Simulation summary

formula; space group; case; method; remark; result
monoclinic ZrO₂; P2₁/c; Cl–Sc complex (Cl_O–Sc_Zr), charge +2, on the O site with 3 Zr at 2.05 to 2.16 Å, atom: O with 1 Cl at 1.73 Å, 2 Zr at 2.20 to 2.39 Å and 1 Sc at 2.34 Å, 1.7 Å from the defect; r²SCAN; -; "ground-state q_Bader(O) -0.94 e; Bader charge difference Δq of O (defective minus pristine crystal) 0.36 e"
amorphous Al₂O₃ with 7.2 OH groups/nm²; -; "O atom (bonded to C and Hf; O-C 1.41 Å, O-Hf 1.99 Å; one of 2 alike) of intact adsorbed Hf(OiPr)4, coverage 0.45 per nm²"; r2SCAN on r2SCAN+rVV10 geometries; "one small patch, and a learned potential made the glass; the surface is metastable, as it has a lower form"; "ground-state partial charge on O from Bader analysis -1.21 e; Bader charge on O in the core-hole state, including the charge of the hole -0.71 e; adsorbate's uptake of Bader electrons in response to core ionisation (overstates the charge transfer) 0.11; spread of the O 1s initial-state shifts across like atoms (highest minus lowest) 0.19 eV"
ordered Hf₀.₅Zr₀.₅O₂; Pc; Sr–W complex (Sr_Hf–W_Hf), polar orthorhombic phase, Hf and Zr in alternate (001) planes, charge 0; r²SCAN; -; "atoms-in-molecules (AIM) charge of one oxygen atom 1.0 Å from the defect's center -1.09 e; atoms-in-molecules (AIM) charge of one oxygen atom 2.3 Å from the defect's center -1.29 e; average Bader charge of 2 O atoms 2.5 Å from the defect center (lower-valued of 2 types at that distance) -1.27 e; O QTAIM charge (single atom, 2.5 Å from the defect centre, higher-valued of 2 site types there) -1.23 e; atoms-in-molecules (AIM) charge of one oxygen atom 2.6 Å from the defect's center -1.30 e; average Bader charge of 2 O atoms 3.2 Å from the defect center (lower-valued of 2 types at that distance) -1.33 e"
hydroxylated monoclinic HfO₂ (1̄11) facet with 2.3 terminal OH and 2.3 μ-OH groups per nm²; -; "surface O atom (bonded to 2 H and Hf; donating an H bond to O; 0.2 Å above the adsorbate-free surface's top heavy atom) beside intact adsorbed Cr(CO)6, coverage 0.76 per nm²"; r2SCAN on r2SCAN+rVV10 geometries; a bond of the surface opens; "ground-state partial charge on O from Bader analysis -1.31 e; Bader charge on O in the core-hole state, including the charge of the hole -0.88 e"
β-Ga₂O₃; -; Ca–Li complex (Ca_Ga–Liᵢ), charge 0, on the Ga site with 6 O at 1.94 to 2.07 Å, atom: O with 1 Li at 1.79 Å, 2 Ga at 1.83 to 1.95 Å and 1 Ca at 2.23 Å, 1.8 Å from the defect; r²SCAN; -; "ground-state q_Bader(O) -1.36 e; Bader charge difference Δq of O (defective minus pristine crystal) -0.06 e"
hydroxylated α-cristobalite SiO₂(101) (single silanols, 4.9 OH/nm²); -; "O atom (in C12H14O3Y; bonded to O and C; one of 2 alike) of the adsorbed product of the step O-Y(MeCp)2* + O3 → O-Y(MeCp)(MeCpO3)* (earlier: Y(MeCp)3 binds at O-H and loses MeCp as MeCpH), coverage 0.61 per nm²"; r2SCAN on r2SCAN+rVV10 geometries; the product may have lower forms; "ground-state partial charge on O from Bader analysis -0.51 e; spread of the O 1s initial-state shifts across like atoms (highest minus lowest) 0.11 eV"
bare Cu(111); -; O atom (bonded to C and Si, and to Cu of the surface) of intact adsorbed SiPh(OMe)3, coverage 0.67 per nm²; r2SCAN on r2SCAN+rVV10 geometries; -; "ground-state partial charge on O from Bader analysis -1.40 e; Bader charge on O in the core-hole state, including the charge of the hole -0.82 e; adsorbate's uptake of Bader electrons in response to core ionisation (overstates the charge transfer) 0.41"
hydroxyl-terminated hexagonal La₂O₃(0001) with a surface OH density of 10.0 nm⁻²; -; "surface O atom (bonded to H and 3 La, and to Hf of the adsorbate; donating an H bond to O; 0.1 Å below the adsorbate-free surface's top heavy atom) beside the adsorbed product of the step O-Hf(NMe2)3* + H2O → O-Hf(NMe2)2(OH)* + HNMe2 (earlier: Hf(NMe2)4 binds at O-H and loses NMe2 as HNMe2), coverage 0.83 per nm²"; r2SCAN on r2SCAN+rVV10 geometries; "one of several forms of this termination; the surface is metastable, as it has a lower form; the product may have lower forms; a little less sure, as it converged slowly"; Bader charge on O in the core-hole state, including the charge of the hole -0.85 e